First-principles data

1. NbV2In [Ama2], -0.75% biaxial strain in the (001) plane: PBE calculated band gap E_g 0.00 eV
2. Lu₃Si₂F [P-4m2]: r2SCAN calculated band gap E_g 0.00 eV
3. ordered Al₀.₆In₀.₄N [R-3m], with the lattice vectors of Sc₃In₂N₅: HSEsol calculated band gap E_g 1.61 eV
4. NaNbO3 [R3m]: PBEsol calculated band gap E_g 2.30 eV; vs experimental value: NaNbO3 (Pbcm): band gap 3.4 eV (photoconductivity)
5. GaBNSb [Pmn2₁]: WC calculated band gap E_g 0.00 eV
6. Y2GaScN4 [P3m1], at 3 GPa: PBEsol calculated band gap E_g 0.92 eV
7. Ba₂CaTeO₆ [Fm-3m], under an applied pressure of 6 GPa: PBE0@PBE calculated band gap E_g 6.27 eV
8. K4InTaCl12 [R-3m]: HSE06@PBE calculated band gap E_g 3.22 eV